First-principles data

P on the Si site at the coincidence interface between the (110) face of tetragonal MoSi<sub>2</sub> and two graphene layers (substituting on the most open Si site, one solute atom per 0.71 nm², matched at 4:13 surface cells, rotated by 13.9°, graphene strained by 2.1% and 1.8%) was studied in r²SCAN+rVV10 (remark: not checked against measurements; an idealized interface, with no sites tried inside the graphene), where its energy of the segregated solute minus that of the solute on a substitutional site in bulk MoSi<sub>2</sub> equals -0.37 eV. Within r2SCAN meta-GGA, B substituting for Si at the coincidence interface of tetragonal MoSi2(110) with N-terminated TiN(111) (substituting for Si 1.3 Å from the interface plane, one solute atom per 0.71 nm², matched at 4:9 surface cells, rotated by 0.1°, TiN strained by 0.9% and 0.6%) (remark: not checked against measurements; an idealized interface, with no sites tried inside the TiN) is found to have an energy of the segregated solute minus that of the solute on a substitutional site in bulk MoSi<sub>2</sub> of -0.36 eV. Sb_Si at the coincidence interface of tetragonal MoSi<sub>2</sub>(110) with elemental Ti(0001) (one solute atom per 0.71 nm², matched at 4:9 surface cells, rotated by 0.1°, Ti strained by 2.8% and 2.5%) was studied in r2SCAN meta-GGA (remark: not checked against measurements; an idealized interface, with no sites tried inside the Ti; a lower structure may exist; a lower, rearranged form isn't counted), where its E<sub>seg</sub>,min (from a substitutional site in bulk MoSi<sub>2</sub>, negative if bound) equals -0.94 eV. aluminum substituted for molybdenum at the (112)[1-10] symmetrical tilt grain boundary in C11b-structured MoSi<sub>2</sub> (substituting on the most open Mo site, one solute atom per 0.82 nm²) was studied in r2SCAN meta-GGA (remark: not checked against measurements), where its energy of the segregated solute minus that of the solute on a substitutional site in bulk MoSi<sub>2</sub> equals -1.16 eV. Cl on Si at the coincident-site interface of tetragonal MoSi<sub>2</sub> (110) and bcc Ta (110) (substituting on the most compressed Si site, one solute atom per 1.06 nm², matched at 3:7 surface cells, rotated by 24.7°, Ta strained by 1.4% and -3.1%) was studied in r2SCAN meta-GGA (remark: not checked against measurements; an idealized interface, with no sites tried inside the Ta), where its energy of the segregated solute minus that of the solute on a substitutional site in bulk MoSi<sub>2</sub> equals -0.67 eV. B substituting for Si at the coincidence interface of tetragonal MoSi2(110) with N-terminated wurtzite AlN(000-1) (one solute atom per 0.71 nm², matched at 4:9 surface cells, rotated by 0.1°, AlN strained by -2.8% and -3.1%) was studied in RPBE (remark: not checked against measurements; an idealized interface, with no sites tried inside the AlN), where its E<sub>seg</sub>,min (from a substitutional site in bulk MoSi<sub>2</sub>, negative if bound) equals -0.68 eV.